DFT results

SnNbO<sub>4</sub> [C2/c], (010) surface plane by r2SCAN → surface energy per unit area 0.7 J/m^2
Li<sub>2</sub>BrCl [P4/mmm], (110) surface plane by r2SCAN → surface energy per unit area 0.1 J/m^2
CuAgAu2 [P4/mmm], (103) surface by r2SCAN → surface energy per unit area 1.1 J/m^2
V5Ge3B [P63/mcm], (21-30) surface by r2SCAN → surface energy per unit area 2.1 J/m^2
CuCrO<sub>4</sub> [Cmcm], (110) surface plane by PBEsol → surface energy per unit area 0.5 J/m^2
Zn8Ge4Si4BiP15 [P1], (-121) surface by r2SCAN → surface energy per unit area 0.9 J/m^2
cubic CaTiO3 [Pm-3m], (001) surface by r2SCAN (remark: perhaps lowered by a distortion) → surface energy per unit area 1.2 J/m^2
Y<sub>2</sub>ThCo [Pnma], (021) surface plane by r2SCAN → surface energy per unit area 1.1 J/m^2
red lead (Pb<sub>3</sub>O<sub>4</sub>), (110) surface plane by r2SCAN → surface energy per unit area 0.3 J/m^2
In<sub>4</sub>As<sub>3</sub>P [Pmm2], (010) surface plane by r²SCAN+rVV10 → surface energy per unit area 0.7 J/m^2
In<sub>2</sub>Ga<sub>3</sub>P<sub>3</sub>S<sub>3</sub> [Pmm2], (100) surface plane by r2SCAN → surface energy per unit area 0.7 J/m^2
LaCuSb<sub>2</sub> [P4/nmm], (201) surface plane by r²SCAN+rVV10 → surface energy per unit area 1.0 J/m^2
spinel MgIn<sub>2</sub>S<sub>4</sub>, (100) surface plane by r2SCAN → surface energy per unit area 0.5 J/m^2
icosahedral boron arsenide (B<sub>6</sub>As), (10-11) surface plane by r2SCAN → surface energy per unit area 2.2 J/m^2
In<sub>3</sub>VO<sub>6</sub> [R-3], (21-34) surface plane by r²SCAN+U → surface energy per unit area 1.2 J/m^2
Y4TaN5 [I4], (130) surface by r2SCAN → surface energy per unit area 1.2 J/m^2
AuCd-type NbPt, (111) surface plane by r2SCAN → surface energy per unit area 2.2 J/m^2
Sr3Ge2Se7 [P21/c], (100) surface by r²SCAN+rVV10 → surface energy per unit area 0.4 J/m^2
CdHfN<sub>2</sub> [P3m1], (10-11) surface plane by r2SCAN (remark: may be polar) → surface energy per unit area 1.4 J/m^2
Ca<sub>7</sub>MgV<sub>8</sub>O<sub>16</sub> [C2/m], (10-1) surface plane by r2SCAN → surface energy per unit area 1.8 J/m^2
LiMgPdSb [F-43m], (100) surface by PBEsol → surface energy per unit area 0.7 J/m^2
SrTi<sub>2</sub>O<sub>5</sub> [Pmmn], (010) surface plane by r2SCAN → surface energy per unit area 0.9 J/m^2
YBi<sub>12</sub>O<sub>20</sub> [I23], (111) surface plane by r2SCAN → surface energy per unit area 0.3 J/m^2
orthorhombic CaVO<sub>3</sub>, (121) surface plane by r2SCAN → surface energy per unit area 1.1 J/m^2
Mg<sub>3</sub>MnO<sub>4</sub> [I4/mmm], (100) surface plane by r²SCAN+U → surface energy per unit area 1.0 J/m^2
Hf<sub>2</sub>Ni<sub>6</sub>Pt [C2/m], (11-2) surface plane, spin-unpolarized by r2SCAN → surface energy per unit area 2.4 J/m^2
Y<sub>2</sub>Ti<sub>3</sub>O<sub>9</sub> [Pnma], (010) surface plane by r2SCAN → surface energy per unit area 1.2 J/m^2
CsCl-type VFe, (210) surface plane by r2SCAN → surface energy per unit area 2.7 J/m^2
BiSc<sub>3</sub>Te<sub>2</sub> [R-3m], (10-11) surface plane by r²SCAN+rVV10 → surface energy per unit area 1.0 J/m^2
Y<sub>5</sub>Ge<sub>3</sub>C [P6<sub>3</sub>/mcm], (0001) surface plane by r²SCAN+rVV10 → surface energy per unit area 1.2 J/m^2
HgIn<sub>4</sub>Se<sub>3</sub> [Pmn2<sub>1</sub>], (210) surface plane by r2SCAN → surface energy per unit area 0.3 J/m^2
Ca<sub>2</sub>HgZnS<sub>4</sub> [I-42m], (101) surface plane by r2SCAN → surface energy per unit area 0.4 J/m^2